Crystal	Space group	System	Functional	Remark	Result
monoclinic KFePdO4	P2/m	-	DFT (r2SCAN)	-	formation energy -1.24 eV/atom
rhombohedral NaRhTe2	R-3m	-	r²SCAN+rVV10	without LO-TO splitting	highest Γ-point phonon frequency 202 cm-1
rhombohedral HgNiF6	R-3m	-	DFT (r2SCAN)	-	formation energy -1.65 eV/atom
tetragonal SiS2	I-42d	gap: HSE06	the Bethe-Salpeter equation (on r²SCAN's bands)	-	S1 exciton binding energy (BSE) 0.209 eV
hexagonal Rb2PbF6	P6_3mc	-	DFT (r2SCAN)	-	formation energy -2.62 eV/atom
hexagonal AcMg2	P6_3/mmc	-	DFT (r2SCAN)	-	formation energy -0.13 eV/atom
rhombohedral LiAgNb2O6	R-3	-	r²SCAN+rVV10	-	total magnetic moment per atom 0.00 μ_B/atom
monoclinic RbLiMoO4	Pc	-	DFT (r2SCAN)	-	average volume per atom 18.9 Å³/atom
SnI2Cl6	I4/m	-	rev-vdW-DF2	-	formation energy -0.64 eV/atom
monoclinic RbSbB2O6	Cc	-	DFT (r2SCAN)	-	r2SCAN Boltzmann-transport lattice thermal conductivity κl along the best-conducting direction at room temperature 2.68 W/m·K; mean free path above which phonons carry half of the heat at room temperature (Boltzmann transport, r²SCAN) 10.6 nm; r2SCAN-BTE orientationally averaged lattice thermal conductivity at room temperature in the isotopically pure limit 1.96 W/m·K; r2SCAN BTE 4ph share of heat-carrying phonon scattering at room temperature 30 %
monoclinic Cs4KThP3	C2/m	-	hybrid DFT (HSE06)	-	calculated electronic band gap 1.70 eV
tetragonal SrNbO3	-	-	DFT-PBEsol	-	αK_T (PBEsol, 300 K) 4.80 MPa/K; mismatch of mean αL(300–1000 K) with 11 × 10⁻⁶ K⁻¹ (DFT-PBEsol) 0.6 ×10⁻⁶ K⁻¹